r²SCAN0 gives Ca16Zr15RuO48 (calcium zirconium ruthenium oxide) in P-1 a calculated band gap of 3.4 eV. HSE06 hybrid DFT predicts that Ca12PbTi11(BO3)24 in P-1 has a calculated band gap of 4.7 eV. an optimally tuned hybrid with spin-orbit coupling gives digallium tritelluride in Cc a calculated band gap of 1.3 eV. In the lab, Ga2Te3 (defect zincblende, F-43m) shows a band gap of 1.35 eV. HSE06 hybrid DFT predicts that GaV3O8 (gallium vanadium oxide) in P21/m has a calculated band gap of 2.5 eV. HSEsol predicts that CuGa7Al8Sb16 in P1 has a calculated band gap of 0.0 eV. HSE06 hybrid DFT gives Sb2SiTe4 in R-3m a calculated band gap of 0.3 eV. HSEsol gives Sr8Ta15PO48 in P1 a calculated band gap of 4.6 eV. HSE06 hybrid DFT predicts that BaSBr in Immm has a calculated band gap of 3.4 eV.